Computed values

crystal & case & method & remark & result \\
\hline
H interstitial in amorphous In-Ga-O (In:Ga = 1:1) & In–H–In bridge in charge state -1, bonds of 1.87 and 2.33 Å, min. H···O separation 2.65 Å & r2SCAN & a learned potential made the glass; this method's wavenumbers just missed their lab check & highest harmonic wavenumber of H 1300 cm-1; Bader charge of H -0.48 e \\
reaction AlH2(Cp)* → AlH(Cp)* + H* on Al-terminated γ-TiAl(110) & - & harmonic transition-state theory on RPBE//rev-vdW-DF2 & the saddle has no imaginary mode on a rigid slab; the path may not begin at the reactant's pose & log10 of the backward rate constant in s⁻¹ (300 °C, per site at unit coverages) 8.1; log10 of the reaction probability per collision from the gas (300 °C) 0.0 \\
silicon-I & substitutional Ga neighboring interstitial Fe, charge +1, spin 2, about Cs symmetry, nucleus: Fe with 1 Ga at 2.43 Å and 9 Si at 2.46 to 2.89 Å, part of the defect and with the most spin & PBEsol on HSE06 geometries & transition-metal guests' couplings missed their lab check; the orbital term is left out, and may be large & isotropic ⁵⁷Fe hyperfine coupling a -8.86 MHz; axial ⁵⁷Fe hyperfine coupling b (A∥ = a + 2b) -0.66 MHz \\
amorphous SiO2 with 4.1 F per nm² & ligand transfer F* + SiHCl(CH3)2 → Cl* + SiHF(CH3)2, which hands Cl to a top Si atom (originally bonded to 3 O and 1 F), 1.45 nm² cell & transition-state theory on r2SCAN+rVV10 & this method missed its lab check on barriers; one patch of a glass that a learned potential made & log10 of the rate of crossing the barrier in s⁻¹ (from the gas at 1 Torr, per free site, 150 °C) -16.5; log10 of the rate of crossing the barrier in s⁻¹ (from the gas at 1 Torr, per free site, 250 °C) -13.3; log10 of the rate of crossing the barrier in s⁻¹ (from the gas at 1 Torr, per free site, 350 °C) -11.1; log10 of the rate constant of crossing the barrier in s⁻¹ (from the adsorbed state, 150 °C) -9.4; log10 of the rate constant of crossing the barrier in s⁻¹ (from the adsorbed state, 250 °C) -5.3; log10 of the rate constant of crossing the barrier in s⁻¹ (from the adsorbed state, 350 °C) -2.6 \\
clean Ir(111) & C atom (bonded to 3 H and C; C-C 1.52 Å; 3.0 Å above the adsorbate-free surface's top heavy atom) of intact adsorbed AlEt3, at a coverage of 0.98/nm² & RPBE ΔSCF on r2SCAN+rVV10 geometries & its lab check passed, but had no case like this; partly dissociated, with a bond stretched by over 18% & core-level C 1s binding energy (from the Fermi level, calibrated to one measured line) 284.08 eV \\
pristine TiN(100) & reaction [C5H4N]* + MoCl5 → Cl* + [C5H4N]MoCl4* at a full inhibitor layer of pyridine (bound by pyridine → C5H4N* + ½ H2; 4.5 per nm²), less one molecule per cell,, 1.78 nm² surface unit cell & optB88-vdW//r2SCAN+rVV10 & not checked against measurements; in the adsorbed product the ligand only bridges to the surface; other bonds change too & reaction energy (from the separated reactants to the adsorbed products) -1.76 eV \\
gas-phase reaction Hf(CH3)2Cp2 + SiF(OSiH3)3 → Hf(CH3)Cp2F + Si(CH3)(OSiH3)3 & second reactant: a molecular model of a fluoride; surface modeled: silica & ωB97X-D3(BJ) & - & Si-C distance (new bond in the second product) 1.84 Å; Si-C Mayer bond order (new bond in the second product) 1.22; Hirshfeld charge on the Si at the reaction site in the second product 0.57 e \\
Si-rich a-SiN:H with 13 at.% H (Si$_{52}$N$_{56}$H$_{16}$ model) & reaction Si-H + HF → Si-F + H2 of one molecule with one Si-H bond, at one 1.49 Å bond picked for a low transition state, with the attacked Si bonded to 1 H, 2 N and 1 Si, and the leaving H to 1 Si, at the transition state & r2SCAN+rVV10 & the glass is a bond-switching model & imaginary wavenumber with the rest of the glass held still 734 cm-1; distance from the attacked Si to the leaving H 1.69 Å; distance from the attacked Si to the molecule's F 2.13 Å; distance from the molecule's F to the transferred H 1.22 Å; distance from the leaving H to the transferred H 0.96 Å \\
step in which adsorbed CHCHCCHC and adsorbed O react to give adsorbed CCHCCHC and adsorbed OH on Rh(111) & - & RPBE//rev-vdW-DF2 & - & activation barrier from the separately adsorbed reactants 1.75 eV \\
gaseous [AlCl2(SH)]2 & - & PBE0-D3(BJ) & - & dipole moment 1.71 D; HOMO energy -9.14 eV; calculated HOMO-LUMO gap 7.88 eV; zero-point energy 74.7 kJ/mol; standard entropy at 298 K 472 J/(mol K); harmonic wavenumber of the strongest infrared band 469 cm-1 \\
gas-phase silylation Rh(C2H4)2(acac) + SiH4 → Rh(C2H4)2(SiH3) + Hacac & Hacac: acetylacetone (enol), acac: acetylacetonate & transition-state theory with Eckart tunneling on PW6B95-D3(BJ)//ωB97X-D3(BJ) & not checked against measurements & log10 of the rate constant in cm³ molecule⁻¹ s⁻¹ (100 °C, high-pressure limit) -26.7; log10 of the rate constant in cm³ molecule⁻¹ s⁻¹ (200 °C, high-pressure limit) -23.6; log10 of the rate constant in cm³ molecule⁻¹ s⁻¹ (300 °C, high-pressure limit) -21.5; log10 of the rate constant in cm³ molecule⁻¹ s⁻¹ (400 °C, high-pressure limit) -20.0 \\
4H-silicon carbide & interstitial W, 4H polytype, charge +1, spin 1/2, about C3v symmetry, nucleus: Si with 4 C at 1.77 to 2.05 Å and 1 W at 2.21 Å, 2.21 Å from the atom with the most spin, mean of 3 alike & HSE06 & the isotropic part lacks core polarization & principal ²⁹Si hyperfine value (smallest in size) 9.86 MHz; principal ²⁹Si hyperfine value (middle in size) 14.1 MHz; principal ²⁹Si hyperfine value (largest in size) 15.1 MHz \\
CH$_3$C(CH$_2$)NH$_2$ adsorbate on CoSi$_2$(111), Si-terminated & - & optB88-vdW//rev-vdW-DF2 & the same calculation in rev-vdW-DF2 missed its lab check & adsorption energy (negative if bound) -1.16 eV; formation energy (against CH4(g), NH3(g) and H2(g)) 2.05 eV \\
a-InGaZnO$_4$ (cooling rate 3 K/ps) & O atom (neighbours Ga at 1.85 Å (which has 4 O), Zn at 1.96 Å (3 O), Zn at 1.99 Å (5 O); 2.73 Å from the defect) at an O vacancy (charge +1; the missing O was bonded to 1 In, 1 Ga and 1 Zn; nearest metals In at 1.8 Å, Ga at 2.2 Å, Zn at 2.2 Å, Zn at 2.8 Å and Ga at 3.0 Å) & LAK on r2SCAN geometries & a learned potential made the glass; it may ionize in a larger cell; this form is never the stable one in HSE06 & net s spin on the atom (in its PAW sphere) 0.009 electrons; net p spin on the atom (in its PAW sphere) 0.043 electrons \\
Bi2Te3-type diindium tritelluride & - & r2SCAN & without dispersion, so weakly bound layers or chains may lie too far apart & lattice constant a (hexagonal axes) 4.286 Å; lattice constant c (hexagonal axes) 30.193 Å \\
a-InGaZnO (In:Ga:Zn = 4:2:3) & O atom (bonded to 2 In and 2 Zn; to 2 In and 1 Zn without the defect; 2.73 Å from the defect) at interstitial H (charge -1; as H on metal; nearest metals Zn at 1.6 Å, In at 1.9 Å, In at 2.4 Å, In at 3.1 Å and In at 3.2 Å) & HSE06 on r2SCAN geometries & such values missed their lab check; a learned potential made the glass; usually not the lowest form at this charge; includes a lasting rearrangement of the glass & quadrupole coupling C_Q of ¹⁷O 2.06 MHz \\